First-principles data

MoWS2Se2 (P3m1) | PBE+D3(BJ) | volume 18 Å³/atom